| compound | system | method | remark | initial-state O 1s binding-energy shift (relative to its element's mean in the defect-free film) [eV] | initial-state O 1s binding-energy shift (relative to the same atom without the defect) [eV] |
|---|---|---|---|---|---|
| amorphous InGaZnO4 | O atom (bonded to 1 Ga and 3 Zn; 3.43 Å from the defect) at interstitial H (charge -1; as H on metal; nearest metals Zn at 1.7 Å, In at 1.9 Å, Zn at 2.6 Å, Zn at 3.4 Å and Ga at 3.4 Å) | DFT (r2SCAN) | not checked against measurements; a learned potential made the glass; usually not the lowest form at this charge; without the cell's charged background, about 0.2 eV higher per unit of positive charge; with the core hole its sign may differ | 0.23 | 0.17 |